Calculated properties

C$_{11}$H$_4$F$_3$NS [P$\bar{1}$] by r2SCAN+rVV10 -> m*$_{DOS}$ (electrons) 11 m0, effective density of states in the conduction band at 300 K 9.2e+20 cm^-3, energy separation between the two lowest conduction bands 0.01 eV, effective hole mass 4.9 m0, density-of-states mass m$_d$* for holes 4.6 m0, effective DOS N$_v$ (T = 300 K) 2.5e+20 cm^-3
TlSr$_2$TaO$_6$ [P2$_1$/c] by r²SCAN -> m*$_{DOS}$ (electrons) 0.50 m0, effective density of states in the conduction band at 300 K 9e+18 cm^-3, energy separation between the two lowest conduction bands 0.00 eV, effective hole mass 2.0 m0, density-of-states mass m$_d$* for holes 4.1 m0, effective DOS N$_v$ (T = 300 K) 2.1e+20 cm^-3
NaLaTeS [R$\bar{3}$m] by r2SCAN+rVV10 -> m*$_{DOS}$ (electrons) 3.7 m0, effective density of states in the conduction band at 300 K 1.8e+20 cm^-3, energy separation between the two lowest conduction bands 0.62 eV, effective hole mass 2.0 m0, density-of-states mass m$_d$* for holes 4.7 m0, effective DOS N$_v$ (T = 300 K) 2.6e+20 cm^-3
Cs$_3$Rb$_2$InBr$_6$ [C2/m] by r2SCAN+rVV10 -> m*$_{DOS}$ (electrons) 1.3 m0, effective density of states in the conduction band at 300 K 3.9e+19 cm^-3, energy separation between the two lowest conduction bands 0.57 eV, effective hole mass 4.1 m0, density-of-states mass m$_d$* for holes 4.7 m0, effective DOS N$_v$ (T = 300 K) 2.6e+20 cm^-3
C$_{19}$H$_{20}$Ru [P$\bar{1}$] by r2SCAN+rVV10 -> m*$_{DOS}$ (electrons) 9.2 m0, effective density of states in the conduction band at 300 K 7e+20 cm^-3, energy separation between the two lowest conduction bands 0.00 eV, effective hole mass 29 m0, density-of-states mass m$_d$* for holes 14 m0, effective DOS N$_v$ (T = 300 K) 1.3e+21 cm^-3
C$_{18}$H$_{13}$BrO$_2$S [P2$_1$] by r2SCAN+rVV10 -> m*$_{DOS}$ (electrons) 11 m0, effective density of states in the conduction band at 300 K 9.7e+20 cm^-3, energy separation between the two lowest conduction bands 0.00 eV, effective hole mass 14 m0, density-of-states mass m$_d$* for holes 9.1 m0, effective DOS N$_v$ (T = 300 K) 6.9e+20 cm^-3
MoFeSn [F-43m] by r²SCAN -> m*$_{DOS}$ (electrons) 0.39 m0, effective density of states in the conduction band at 300 K 6.1e+18 cm^-3, energy separation between the two lowest conduction bands 1.06 eV, effective hole mass 1.0 m0, density-of-states mass m$_d$* for holes 5.1 m0, effective DOS N$_v$ (T = 300 K) 2.9e+20 cm^-3
PuCl$_6$ [R$\bar{3}$] by r2SCAN+rVV10 -> m*$_{DOS}$ (electrons) 12 m0, effective density of states in the conduction band at 300 K 1e+21 cm^-3, spacing of the two lowest conduction bands in the spin channel of the CBM 0.00 eV, energy of the opposite-spin conduction band minimum above the CBM 0.95 eV, effective hole mass 4.5 m0, density-of-states mass m$_d$* for holes 7.2 m0
lead cobalt tungstate (Pb2CoWO6) [C2/m] by r2SCAN+U -> m*$_{DOS}$ (electrons) 1.3 m0, effective density of states in the conduction band at 300 K 3.9e+19 cm^-3, spacing of the two lowest conduction bands in the spin channel of the CBM 0.22 eV, effective hole mass 2.7 m0, density-of-states mass m$_d$* for holes 3.9 m0, effective DOS N$_v$ (T = 300 K) 2e+20 cm^-3
Tl2TaSCl5 [I4mm] by r2SCAN+rVV10 -> m*$_{DOS}$ (electrons) 2.1 m0, effective density of states in the conduction band at 300 K 7.4e+19 cm^-3, energy separation between the two lowest conduction bands 0.29 eV, effective hole mass 1.1 m0, density-of-states mass m$_d$* for holes 1.8 m0, effective DOS N$_v$ (T = 300 K) 6.2e+19 cm^-3
Cs2CeI4Br2 [No. 12] by r2SCAN+rVV10 -> m*$_{DOS}$ (electrons) 34 m0, effective density of states in the conduction band at 300 K 4.9e+21 cm^-3, energy separation between the two lowest conduction bands 0.16 eV, effective hole mass 1.1 m0, density-of-states mass m$_d$* for holes 2.0 m0, effective DOS N$_v$ (T = 300 K) 7e+19 cm^-3
Ca$_3$SiO [Imma] by r²SCAN -> m*$_{DOS}$ (electrons) 0.32 m0, effective density of states in the conduction band at 300 K 4.5e+18 cm^-3, energy separation between the two lowest conduction bands 0.00 eV, effective hole mass 0.16 m0, density-of-states mass m$_d$* for holes 0.33 m0, effective DOS N$_v$ (T = 300 K) 4.7e+18 cm^-3
C$_{16}$H$_{17}$NSi [P2$_1$/m] by r2SCAN+rVV10 -> m*$_{DOS}$ (electrons) 1.7 m0, effective density of states in the conduction band at 300 K 5.5e+19 cm^-3, energy separation between the two lowest conduction bands 0.15 eV, effective hole mass 7.4 m0, density-of-states mass m$_d$* for holes 6.0 m0, effective DOS N$_v$ (T = 300 K) 3.7e+20 cm^-3
CsHS$_3$ [P2$_1$] by r2SCAN+rVV10 -> m*$_{DOS}$ (electrons) 1.1 m0, effective density of states in the conduction band at 300 K 3e+19 cm^-3, energy separation between the two lowest conduction bands 0.71 eV, effective hole mass 3.2 m0, density-of-states mass m$_d$* for holes 6.2 m0, effective DOS N$_v$ (T = 300 K) 3.9e+20 cm^-3
Sr$_3$Si$_2$B$_6$O$_{16}$ [P$\bar{1}$] by r²SCAN -> m*$_{DOS}$ (electrons) 0.54 m0, effective density of states in the conduction band at 300 K 9.8e+18 cm^-3, energy separation between the two lowest conduction bands 0.42 eV, effective hole mass 8.8 m0, density-of-states mass m$_d$* for holes 11 m0, effective DOS N$_v$ (T = 300 K) 9.5e+20 cm^-3
Mg2ZnAsN [P4/mmm] by r²SCAN -> m*$_{DOS}$ (electrons) 0.17 m0, effective density of states in the conduction band at 300 K 1.7e+18 cm^-3, energy separation between the two lowest conduction bands 3.24 eV, effective hole mass 0.34 m0, density-of-states mass m$_d$* for holes 1.5 m0, effective DOS N$_v$ (T = 300 K) 4.7e+19 cm^-3
CrOF [P2$_1$/c] by r2SCAN+U -> m*$_{DOS}$ (electrons) 7.6 m0, effective density of states in the conduction band at 300 K 5.3e+20 cm^-3, spacing of the two lowest conduction bands in the spin channel of the CBM 0.00 eV, effective hole mass 9.0 m0, density-of-states mass m$_d$* for holes 13 m0, effective DOS N$_v$ (T = 300 K) 1.1e+21 cm^-3
MgAl$_2$O$_4$ [R3m] by r²SCAN -> m*$_{DOS}$ (electrons) 0.59 m0, effective density of states in the conduction band at 300 K 1.1e+19 cm^-3, energy separation between the two lowest conduction bands 0.54 eV, effective hole mass 6.9 m0, density-of-states mass m$_d$* for holes 10 m0, effective DOS N$_v$ (T = 300 K) 8.5e+20 cm^-3
double perovskite Sr$_2$ScOsO$_6$ by r²SCAN -> m*$_{DOS}$ (electrons) 1.8 m0, effective density of states in the conduction band at 300 K 5.8e+19 cm^-3, spacing of the two lowest conduction bands in the spin channel of the CBM 0.62 eV, effective hole mass 2.1 m0, density-of-states mass m$_d$* for holes 3.7 m0, effective DOS N$_v$ (T = 300 K) 1.8e+20 cm^-3
RbV$_2$O$_6$H [C2/c] by r²SCAN -> m*$_{DOS}$ (electrons) 7.8 m0, effective density of states in the conduction band at 300 K 5.4e+20 cm^-3, energy separation between the two lowest conduction bands 0.00 eV, effective hole mass 15 m0, density-of-states mass m$_d$* for holes 20 m0, effective DOS N$_v$ (T = 300 K) 2.2e+21 cm^-3
C$_{13}$H$_{16}$ClNOS [P$\bar{1}$] by r2SCAN+rVV10 -> m*$_{DOS}$ (electrons) 10 m0, effective density of states in the conduction band at 300 K 8.4e+20 cm^-3, energy separation between the two lowest conduction bands 0.00 eV, effective hole mass 7.3 m0, density-of-states mass m$_d$* for holes 11 m0, effective DOS N$_v$ (T = 300 K) 9e+20 cm^-3
BaNiF$_6$ [R$\bar{3}$m] by r2SCAN+U -> m*$_{DOS}$ (electrons) 12 m0, effective density of states in the conduction band at 300 K 9.9e+20 cm^-3, energy separation between the two lowest conduction bands 0.00 eV, effective hole mass 3.8 m0, density-of-states mass m$_d$* for holes 4.2 m0, effective DOS N$_v$ (T = 300 K) 2.2e+20 cm^-3
Na$_3$TaS$_4$ [Fdd2] by r²SCAN -> m*$_{DOS}$ (electrons) 1.5 m0, effective density of states in the conduction band at 300 K 4.4e+19 cm^-3, energy separation between the two lowest conduction bands 0.04 eV, effective hole mass 14 m0, density-of-states mass m$_d$* for holes 7.9 m0, effective DOS N$_v$ (T = 300 K) 5.6e+20 cm^-3
SnS [P3m1] by r2SCAN+rVV10 -> m*$_{DOS}$ (electrons) 0.63 m0, effective density of states in the conduction band at 300 K 1.3e+19 cm^-3, energy separation between the two lowest conduction bands 4.28 eV, effective hole mass 0.49 m0, density-of-states mass m$_d$* for holes 1.3 m0, effective DOS N$_v$ (T = 300 K) 3.5e+19 cm^-3; vs observed: SnS (orthorhombic, Pnma): hole mass = 0.95 m_e (density-of-states)